DFT results

Q: What does r2SCAN+rVV10 give for the etch step (*Si)2(*SiF)Si• + CF3I(g) → (*Si)2(*SiF)SiI + CF3(g) (the dangling bond taking I from CF3I) on F-terminated Si(100)-(2×1) (one F per dimer atom) (1.18 nm² cell)?
A: The Δμ per cell along the outward normal (final minus initial surface, any gaseous product removed) is 0.04 e Å.

Task: estimate the r2SCAN+rVV10 result for the etch step (*O)2SiF2 + NH3(g) → (*O)SiF2(NH2) + *OH (NH3 breaking the Si-O back bond; once the site has reacted with 1 HF) on hydroxylated α-cristobalite SiO2(101) (4.9 OH/nm², single silanols) (1.63 nm² cell).
Answer: change Δp in the outward component of the cell's electric dipole moment from the starting surface to the final state with products adsorbed 0.27 e Å

Q: What does r2SCAN+rVV10 give for a neutral N atom on Si's site in hydrogen-terminated 4H-SiC(0001) surface (0.98 nm² cell) (remark: includes a rearrangement of the surface; the dopant has lost some of that site's bonds)?
A: The change in the cell's outward dipole (with N in the top atomic layer, from the slab with N in the fifth atomic layer) is 0.05 e Å and the change in the cell's outward dipole (with N in the third atomic layer, from the slab with N in the fifth atomic layer) is 0.03 e Å.

Q: What does r2SCAN+rVV10 give for the etch step (*Ge)(*Si)GeCl2 + Cl2(g) → (*Si)GeCl3 + *GeCl (Cl2 breaking the Ge-Ge back bond; once the site has reacted with 1 Cl2) on (2×1)-reconstructed Si0.5Ge0.5(100) surface with each dimer atom terminated by one chlorine atom (at the Ge that starts bonded to Cl at 2.18, Cl at 2.27, Si at 2.44 and Ge at 2.52 Å, whose 2.52 Å bond breaks, 1.22 nm² cell) (remark: includes the strain of a crowded layer; one random arrangement of the alloy)?
A: The change in the slab's outward dipole per simulation cell on going from the unreacted surface to the saddle point is -0.02 e Å and the change Δp in the outward component of the cell's electric dipole moment from the starting surface to the final state with products adsorbed is -0.15 e Å.

Q: What does r2SCAN+rVV10 give for the etch step (*Ge)(*GeH)2GeH + H2O(g) → (*GeH)2GeH(OH) + *GeH (H2O breaking the Ge-Ge back bond) on Ge(110), with one H on each top Ge atom (1.36 nm² cell) (remark: the saddle covers only a later part of the step)?
A: The change in the slab's outward dipole per simulation cell on going from the unreacted surface to the saddle point is 0.20 e Å, the transition-state Hirshfeld charge of the reacting oxygen atom is -0.19 e and the transition-state Hirshfeld charge of the reacting hydrogen atom is 0.03 e.

Q: What does r2SCAN+rVV10 give for the etch step *AlF + HF(g) → *AlF-F + H (on 1 O) (HF splitting its H-F bond) on a-Al2O3 with 7.2 F atoms/nm² (at a site with one Al that starts bonded to F at 1.78, O at 1.80, O at 1.88, O at 1.88 and O at 1.88 Å, 1.11 nm² cell) (remark: a surface atom is also pulled from its site; one patch of a glass that a learned potential made; one site of one small amorphous model; the surface is metastable, as it has a lower form)?
A: The change Δp in the outward component of the cell's electric dipole moment from the starting surface to the final state with products adsorbed is -0.14 e Å.

Task: estimate the r2SCAN+rVV10 result for the etch step (*N)2Si(OH)2 + H2O(g) → (*N)Si(OH)3 + *NH (H2O breaking the Si-N back bond; once the site has reacted with 1 H2O) on amorphous Si3N4 with 4.3 NH2 and 4.3 NH per nm² (at the Si that starts bonded to O at 1.63, O at 1.66, N at 1.75 and N at 1.79 Å, whose 1.75 Å bond breaks, 1.16 nm² cell) (remark: its edge-sharing tetrahedra may be unusually reactive; one patch of a glass that a learned potential made; one site of one small amorphous model; the surface is metastable, as it has a lower form).
Answer: change Δp in the outward component of the cell's electric dipole moment from the starting surface to the final state with products adsorbed -0.11 e Å

Q: What does r2SCAN+rVV10 give for the etch step HCl(g) → Cl (on 1 Ga) + H (on 1 As) (HCl splitting its H-Cl bond, starting over Ga and As) on clean In0.5Ga0.5As(110) (1.46 nm² cell) (remark: the alloy is an ordered stand-in)?
A: The change Δp in the outward component of the cell's electric dipole moment from the starting surface to the final state with products adsorbed is -0.21 e Å.